Simulation summary

- InAgO in P-42m: DFT-r2SCAN density of states within about 0.4 eV of the Fermi level 0.184 states/eV per atom
- ordered Ru$_{3}$Ge$_{0.5}$Si$_{0.5}$ in P4/mmm: PET-OMat-S (machine-learned potential) shear modulus (Hill average) 38.48 GPa, Young's modulus (Hill average) 109.6 GPa, elastic constant C11 307.8 GPa, elastic constant C12 193.7 GPa, elastic constant C13 216.7 GPa, elastic constant C33 291.2 GPa
- manganese selenide MnSe in I$\bar{4}$m2, +2% biaxial strain in (110), no Poisson relaxation: DFT-PBE largest spin moment on one atom 4.066 μB, energy relative to the unstrained cell 5.552 meV/atom, mean in-plane stress, positive in tension 1.891 GPa
- ordered ZnS$_{0.2}$Se$_{0.6}$Te$_{0.2}$ in Imm2, +3% biaxial strain parallel to (001): DFT-PBEsol lattice constant a 4.139 Å, lattice constant b 4.140 Å, lattice constant c 27.17 Å, density 5.160 g/cm³, mean distance to the nearest neighbour 2.457 Å, shortest distance from Se to its first shell of neighbours 2.464 Å
- Na2TaNbO6 in R3, -1% biaxial strain in the (0001) plane: MACE-MPA-0 (machine-learned potential) energy relative to the unstrained cell 1.856 meV/atom, mean in-plane stress, positive in tension -2.436 GPa
- indium gallium tungsten oxide In$_{3}$Ga$_{3}$WO$_{12}$ in R3: DFT-PBE hole mass (harmonic mean over directions) 4.394 m_e
- tantalum vanadium nitride Ta$_{5}$VN$_{6}$ in P$\bar{6}$: rev-vdW-DF2 density of states within about 0.4 eV of the Fermi level 0.176 states/eV per atom
- ordered Mo$_{0.5}$W$_{0.5}$SSe in P$\bar{6}$m2, +1.5% biaxial strain in (0001), no Poisson relaxation: PBE+D3(BJ) hole mass (harmonic mean over directions) 0.702 m_e, energy relative to the unstrained cell 6.374 meV/atom, mean in-plane stress, positive in tension 3.732 GPa